DFT results

FeCoNi3 (Cm) by MACE-MPA-0 (machine-learned potential) => shear modulus (Hill average) 96.13 GPa, Young's modulus (Hill average) 248.1 GPa, highest zone-centre vibration of the computed cell 241.2 cm⁻¹, energy of mixing from Fe2Ni3 and Co2Ni3 in the C2/m structure -11.12 meV/atom, Poisson's ratio (Hill average) 0.291, longitudinal speed of sound in a polycrystal 6.132 km/s
BaCoS2O8 (R-3), V_Ba[0] defect, 48 atoms per supercell by HLE16 (remark: doubtful: the moment doesn't fit the electron count, so bands are partly filled on this k-mesh) => net spin moment of the cell 6.838 μB, largest spin moment on one atom 2.796 μB
Pt2SSe3, In_Pt defect (next to 6 Se) in a sheet, 1 out of 12 by DFT (r2SCAN) => substitution energy 0.51 eV
Ti5Nb2 (C2/c), (001) surface, 5.4 Å film by DFT (PBEsol) (remark: doubtful: the cells may differ in a second way, such as a distortion that only some of them made, so their differences needn't come from the stated change) => density of states within about 0.2 eV of the Fermi level 1.437 states/eV per atom
Zn3S2Se (Pm), V_S[0] defect (site 1 of 4), 24-atom supercell, referenced to the pure elements by DFT (r2SCAN) => defect formation energy 4.18 eV
CaSc2O4 (Cmcm) by r2SCAN-L => theoretical widest gap near the Fermi level 2.992 eV, theoretical gap between filled and empty levels 2.992 eV
Ta2Nb2CN3 (P-3m1), (11-20) surface, 6.1 Å film by DFT (PBEsol) => work function 3.86 eV
Zr2InN (P63/mmc), Sc_Zr defect, 1 out of 16 by r2SCAN+SOC => density of states within about 0.4 eV of the Fermi level 0.381 states/eV per atom